Calculated properties

orthorhombic Zn₂PdO₄ in Imma, No. 74 by DFT-r2SCAN (remark: may be too low, without LO-TO splitting) => phonon cutoff frequency 655 cm^-1
AuInS in P21/c by DFT-r2SCAN => phonon cutoff frequency 310 cm^-1, highest zone-centre LO frequency 306 cm^-1, mean vibrational frequency 156 cm^-1, θD (from mean phonon frequency) 299 K, max. phononic bandgap width 16 cm^-1, phonon zero-point energy EZP 29.0 meV/atom
orthorhombic holmium chromite by r²SCAN+U => phonon cutoff frequency 710 cm^-1, mean vibrational frequency 366 cm^-1, θD (from mean phonon frequency) 703 K, max. phononic bandgap width 83 cm^-1, phonon zero-point energy EZP 68.1 meV/atom, cv at 298 K 0.356 J/g·K
rhombohedral Mn₂GaCr₃Se₈ in R3̄m, No. 166 by DFT-r2SCAN => phonon cutoff frequency 284 cm^-1, mean vibrational frequency 169 cm^-1, θD (from mean phonon frequency) 325 K, max. phononic bandgap width 0 cm^-1, phonon zero-point energy EZP 31.5 meV/atom, cv at 298 K 0.339 J/g·K
CoCrS2 in P-4m2 by r²SCAN+rVV10 => phonon cutoff frequency 379 cm^-1, mean vibrational frequency 239 cm^-1, θD (from mean phonon frequency) 458 K, max. phononic bandgap width 40 cm^-1, phonon zero-point energy EZP 44.4 meV/atom, cv at 298 K 0.503 J/g·K
trigonal SrMn(PO₄)₂ in P3̄, No. 147 by r²SCAN+U => phonon cutoff frequency 1163 cm^-1, mean vibrational frequency 484 cm^-1, θD (from mean phonon frequency) 928 K, max. phononic bandgap width 278 cm^-1, phonon zero-point energy EZP 90.0 meV/atom, cv at 298 K 0.590 J/g·K
monoclinic ordered BaTe₀.₅Se₂.₅ in Cm, No. 8 by r²SCAN+rVV10 => phonon cutoff frequency 229 cm^-1, mean vibrational frequency 105 cm^-1, θD (from mean phonon frequency) 202 K, max. phononic bandgap width 38 cm^-1, phonon zero-point energy EZP 19.6 meV/atom, cv at 298 K 0.244 J/g·K
orthorhombic BaYCuSe₃ in Cmcm, No. 63 by r²SCAN+rVV10 => phonon cutoff frequency 244 cm^-1, highest zone-centre LO frequency 244 cm^-1, mean vibrational frequency 127 cm^-1, θD (from mean phonon frequency) 244 K, max. phononic bandgap width 0 cm^-1, phonon zero-point energy EZP 23.7 meV/atom
BiSc(BO3)2 in R-3 by DFT-r2SCAN => phonon cutoff frequency 1354 cm^-1, highest zone-centre LO frequency 1354 cm^-1, mean vibrational frequency 497 cm^-1, θD (from mean phonon frequency) 953 K, max. phononic bandgap width 262 cm^-1, phonon zero-point energy EZP 92.4 meV/atom
monoclinic C₆H₁₂N₂S₂ in P2₁/c, No. 14 by r²SCAN+rVV10 => phonon cutoff frequency 3351 cm^-1, highest zone-centre LO frequency 3351 cm^-1, mean vibrational frequency 1242 cm^-1, θD (from mean phonon frequency) 2382 K, max. phononic bandgap width 1483 cm^-1, phonon zero-point energy EZP 231.0 meV/atom
NaInBr4 in P212121 by r²SCAN+rVV10 => phonon cutoff frequency 249 cm^-1, highest zone-centre LO frequency 249 cm^-1, mean vibrational frequency 106 cm^-1, θD (from mean phonon frequency) 203 K, max. phononic bandgap width 23 cm^-1, phonon zero-point energy EZP 19.7 meV/atom
NaB3H8 in Pmn21 by r²SCAN+rVV10 => phonon cutoff frequency 2560 cm^-1, highest zone-centre LO frequency 2559 cm^-1, mean vibrational frequency 1072 cm^-1, θD (from mean phonon frequency) 2056 K, max. phononic bandgap width 735 cm^-1, phonon zero-point energy EZP 199.3 meV/atom
monoclinic YFeF₅ in C2/c, No. 15 by r²SCAN+U => phonon cutoff frequency 626 cm^-1, highest zone-centre LO frequency 626 cm^-1, mean vibrational frequency 249 cm^-1, θD (from mean phonon frequency) 478 K, max. phononic bandgap width 0 cm^-1, phonon zero-point energy EZP 46.3 meV/atom
orthorhombic Ba₂CaF₆ in Immm, No. 71 by DFT-r2SCAN => phonon cutoff frequency 395 cm^-1, highest zone-centre LO frequency 395 cm^-1, mean vibrational frequency 200 cm^-1, θD (from mean phonon frequency) 383 K, max. phononic bandgap width 0 cm^-1, phonon zero-point energy EZP 37.1 meV/atom
K2Al2Sb2O7 in P-3m1 by DFT-r2SCAN => phonon cutoff frequency 1021 cm^-1, highest zone-centre LO frequency 1021 cm^-1, mean vibrational frequency 356 cm^-1, θD (from mean phonon frequency) 683 K, max. phononic bandgap width 140 cm^-1, phonon zero-point energy EZP 66.2 meV/atom
orthorhombic strontium orthostannate (Sr₂SnO₄) in Pbam, No. 55 by DFT-r2SCAN => phonon cutoff frequency 634 cm^-1, highest zone-centre LO frequency 634 cm^-1, mean vibrational frequency 294 cm^-1, θD (from mean phonon frequency) 565 K, max. phononic bandgap width 0 cm^-1, phonon zero-point energy EZP 54.8 meV/atom
rhombohedral K₂MnU₃O₁₁ in R3̄c, No. 167 by r²SCAN+U => phonon cutoff frequency 815 cm^-1, mean vibrational frequency 296 cm^-1, θD (from mean phonon frequency) 568 K, max. phononic bandgap width 64 cm^-1, phonon zero-point energy EZP 55.1 meV/atom, cv at 298 K 0.340 J/g·K
α-boron in R3̄m, No. 166 by DFT-r2SCAN => phonon cutoff frequency 1190 cm^-1, mean vibrational frequency 713 cm^-1, θD (from mean phonon frequency) 1368 K, max. phononic bandgap width 180 cm^-1, phonon zero-point energy EZP 132.7 meV/atom, cv at 298 K 0.991 J/g·K [expt.: B (phase not stated): Debye temperature = 1250 K (approximate value)]
AgCrTeF2 in P4/mmm by DFT-r2SCAN (remark: may be too low, without LO-TO splitting) => phonon cutoff frequency 510 cm^-1
orthorhombic sodium niobate (NaNbO₃) in Pna2₁, No. 33 by DFT-r2SCAN => phonon cutoff frequency 915 cm^-1, mean vibrational frequency 330 cm^-1, θD (from mean phonon frequency) 634 K, max. phononic bandgap width 174 cm^-1, phonon zero-point energy EZP 61.4 meV/atom, cv at 298 K 0.604 J/g·K
monoclinic MnH₂C₆O₄S in C2/c, No. 15 by r²SCAN+rVV10 => phonon cutoff frequency 3240 cm^-1, mean vibrational frequency 790 cm^-1, θD (from mean phonon frequency) 1515 K, max. phononic bandgap width 1588 cm^-1, phonon zero-point energy EZP 146.8 meV/atom, cv at 298 K 0.786 J/g·K
monoclinic ordered SrW₀.₅Mo₀.₅O₃ in P2₁/c, No. 14 by r²SCAN+U => phonon cutoff frequency 813 cm^-1, mean vibrational frequency 315 cm^-1, θD (from mean phonon frequency) 604 K, max. phononic bandgap width 98 cm^-1, phonon zero-point energy EZP 58.6 meV/atom, cv at 298 K 0.364 J/g·K
orthorhombic BaCo(SeO₃)₂ in Pnma, No. 62 by r²SCAN+U => phonon cutoff frequency 826 cm^-1, highest zone-centre LO frequency 826 cm^-1, mean vibrational frequency 330 cm^-1, θD (from mean phonon frequency) 633 K, max. phononic bandgap width 152 cm^-1, phonon zero-point energy EZP 61.4 meV/atom
cubic AgCr₂S₄ in Fd3̄m, No. 227 by DFT-r2SCAN => phonon cutoff frequency 369 cm^-1, mean vibrational frequency 218 cm^-1, θD (from mean phonon frequency) 419 K, max. phononic bandgap width 27 cm^-1, phonon zero-point energy EZP 40.6 meV/atom, cv at 298 K 0.462 J/g·K